First-principles data

Q: What does r2SCAN+rVV10 give for a Zr atom (in Cl3Zr; bonded to 3 Cl, and to O of the surface) of reacted ZrCl4 (split into Cl3Zr (on O) and Cl (on Si)) on am-SiO2 with a surface concentration of 4.1 Si-CH3 moieties per nm² (coverage 0.69 per nm²) (remark: one small patch, and a learned potential made the glass; other products may be lower)?
A: The minimum bond distance r_min(Zr–Cl) is 2.34 angstrom, the largest bonded Zr–Cl distance is 2.35 angstrom, the Zr–O bond length to the surface is 1.91 angstrom and the perpendicular height above the outermost heavy atom of the adsorbate-free substrate is 1.4 angstrom.

Q: What does DFT-r2SCAN give for a Zn atom (bonded to 4 O; to 3 O without the defect; 3.87 Å from the defect) at an O vacancy (charge +2; the missing O was bonded to 3 In; nearest metals In at 2.3 Å, In at 2.5 Å, In at 2.7 Å, Ga at 3.2 Å and Ga at 3.6 Å) in amorphous InGaZnO4 of low density (4.75 g/cm³) (remark: such values missed their lab check; a learned potential made the glass)?
A: The ⁶⁷Zn NMR quadrupolar coupling parameter C_Q is -28.8 MHz and the asymmetry η_Q of the quadrupole coupling tensor is 0.58.

Q: What does ωB97M-V//ωB97X-D3(BJ) give for gaseous Ir(iPr-amd) (name: (N,N'-diisopropylacetamidinato)iridium)?
A: The Ir 5d weight in the hole orbital created by vertical ionization is 79 %, the N 2p weight in the hole orbital created by vertical ionization is 18 % and the rms radius of the hole orbital for vertical ionization is 1.4 angstrom.

Task: estimate the scalar-relativistic MP2 result for the N + Si system (two neutral atoms in free space) (lowest electronic state found, spin-unrestricted) (remark: unlike r2SCAN's).
Answer: excess of α over β electrons at an interatomic distance of 0.1 Å 1

Task: estimate the one-shot HSE06 on r2SCAN+rVV10 orbitals and geometries result for a free-standing (101) film of 6 cation layers cut from rutile (P42/mnm) GeO2 (at +2% biaxial strain, bare) (remark: not checked against measurements).
Answer: E_surf (mean of both faces, relative to the equally strained crystal) 1.40 J m⁻², energy relative to the bulk rutile (P42/mnm) phase without strain 379.3 meV per cation and energy of the equally strained crystal that it was cut from relative to the bulk rutile (P42/mnm) phase without strain 28.1 meV per cation

Task: estimate the RPBE//rev-vdW-DF2 result for the reaction Ir(hfac)* + O* → Ir* + CF3C(O)2CHC(CF3)O* on Ir(111) (hfac: hexafluoroacetylacetonate) (remark: the saddle is only one stage's, and another may be higher; DFT didn't follow the whole path).
Answer: E_TS − E_IS, with the reactants adsorbed separately as the initial state 3.46 eV

Q: What does RPBE//r2SCAN+rVV10 give for the ligand transfer F* + SOCl2 → Cl* + SOFCl, which hands Cl to a top In atom (originally bonded to 3 O and 3 F) on bixbyite-structure In2O3(111) fluorinated to 3.4 F per nm² (1.78 nm² cell) (remark: r2SCAN+rVV10 missed its lab check on barriers; a higher saddle may lie on the way; the barrier may be largely the molecule's release from another site; the product has a lower form)?
A: The largest cumulative energy rise from any state to a later one on the reaction and desorption pathway is 1.41 eV.

Task: estimate the PBE0-D3(BJ)/SMD//B3LYP-D4 result for Si(CH3)2(OH)–OSi(OH)3 + H3O⁺(aq) (Si–O acid hydrolysis, low-k OSG cluster model) (3 further explicit waters, etchant at 1 mol/L, associative path) (remark: this method missed its lab check; the change with temperature is unreliable; probably too high, as the hydronium must stay beside the bond).
Answer: common logarithm of the transition-state theory (TST) rate per bond per second in 1 molar etchant at 80 °C -3.9 and common logarithm of the transition-state theory (TST) rate per bond per second in 1 molar etchant at 160 °C -2.7